Calculated properties

harmonic transition-state theory on optB88-vdW//rev-vdW-DF2 gives the reaction Co(CH2CHCH2)(CO)* → Co(CO)* + CH2CHCH2* on Co/Si-terminated CoSi(100) (remark: the same calculation in rev-vdW-DF2 missed its lab check on barriers; the saddle has no imaginary mode on a rigid slab) a log10 of the forward rate constant in s⁻¹ (200 °C) of 3.7, a log10 of the forward rate constant in s⁻¹ (300 °C) of 5.4, a log10 of the forward rate constant in s⁻¹ (400 °C) of 6.7 and a log10 of the backward rate constant in s⁻¹ (300 °C, per site at unit coverages) of 7.8.

harmonic transition-state theory on rev-vdW-DF2 predicts that the formation of 2 boron adatoms from adsorbed B2 on silicon-terminated tetragonal MoSi2(112) (remark: this method missed its lab check on barriers; the surface itself rearranges; the barrier may be far too high, as the path may not begin at the reactant's lowest pose; only an estimate, as no saddle converged) has a log10 of the forward rate constant in s⁻¹ (200 °C) of 3.1, a log10 of the forward rate constant in s⁻¹ (300 °C) of 4.9 and a log10 of the forward rate constant in s⁻¹ (400 °C) of 6.1.